First-principles data

beryllium phosphide (BeP2) (space group C2/c), Pb at the P position (site 1 of 5), 1-in-16 replacement by r2SCAN+rVV10 (remark: doubtful) => net spin moment of the cell 0.086 μB, largest spin moment on one atom 0.011 μB
brownmillerite Ba2In2O5, P at the O position (site 2 of 3), 1-in-20 replacement by r2SCAN meta-GGA => net spin moment of the cell 1 μB, largest spin moment on one atom 0.472 μB
GaPOS3 (space group P1), Cl at the O position, 16.7% Cl-doped by GGA-PBEsol => net spin moment of the cell 1 μB, largest spin moment on one atom 0.224 μB
C40 WSi2, vanadium at the Si position, 1-in-18 replacement by optB86b-vdW (remark: doubtful: the moment doesn't fit the electron count, so bands are partly filled on this k-mesh) => net spin moment of the cell 0.815 μB, largest spin moment on one atom 0.631 μB
rubidium vanadium fluoride (Rb2VF4) (space group I4/mmm), neutral F monovacancy (next to 1 V), 28-site supercell by r2SCAN+rVV10 => net spin moment of the cell 1 μB, largest spin moment on one atom 2.492 μB
barium calcium manganese telluride (BaCaMnTe3) (space group Cmcm), Sb at the Te position (6-fold site), 1-in-18 replacement by r2SCAN+rVV10 (remark: not the ground state) => net spin moment of the cell 29 μB, largest spin moment on one atom 4.448 μB
normal spinel MgAl2O4, Co at the Mg position, 1-in-8 replacement by r2SCAN+rVV10 => net spin moment of the cell 3 μB, largest spin moment on one atom 2.519 μB
ordered Cd0.8Zn0.2Se0.2Te0.8 (space group I-4m2), neutral Te on the Cd site (next to 2 Se and 2 Te), 30-site supercell by GGA-PBEsol (remark: doubtful: the moment doesn't fit the electron count, so bands are partly filled on this k-mesh) => net spin moment of the cell 1.455 μB, largest spin moment on one atom 0.450 μB
Na3BS3 (space group C2/c), As at the S position (site 2 of 2), 1-in-12 replacement by HLE16 => net spin moment of the cell 1.003 μB, largest spin moment on one atom 0.475 μB
cubic perovskite BaZrO3, As at the O position, 1-in-24 replacement by PBEsol+SOC => net spin moment of the cell 0.976 μB, largest spin moment on one atom 0.309 μB, largest orbital moment on one atom, in size 0.004 μB
AmOCl (space group P4/nmm), neutral O monovacancy, 24-site supercell by HSE06 hybrid DFT => net spin moment of the cell 50 μB, largest spin moment on one atom 5.477 μB
PtAgO2 (space group C2/m), Ir substituting for Pt, 1 in 6 by r2SCAN meta-GGA => net spin moment of the cell 1 μB, largest spin moment on one atom 0.385 μB